compound  system  functional  remark  result
dried amorphous SiO2, with strained, exposed Si and 1.4 free OH per nm²  C atom (bonded to 2 H and 2 C; C-C 1.52 to 1.54 Å) of intact adsorbed BuPO3H2, coverage 0.69 per nm²  HSE06 ΔSCF on r2SCAN+rVV10 geometries  not checked against measurements; one small patch, and a learned potential made the glass; the surface is metastable, as it has a lower form; at best metastable, as a reacted form is lower  core-level C 1s binding-energy shift (relative to C bonded to 2 H and 2 C in gaseous BuPO3H2, 1.52 and 1.53 Å from its heavy neighbours) 0.58 eV
bare Ru(0001)  C atom (in C10H10ClHf; bonded to H, 2 C and Hf, and to Ru of the surface; one of 2 alike) of reacted HfCp2Cl2 (split into C10H10ClHf (on Ru) and Cl (on Ru)), coverage 0.99 per nm²  RPBE ΔSCF on r2SCAN+rVV10 geometries  not checked against measurements; other products may be lower  core-level C 1s binding-energy shift (relative to C bonded to H, 2 C and Hf in gaseous HfCp2Cl2, after adding the adsorbate-free surface's work function) -0.97 eV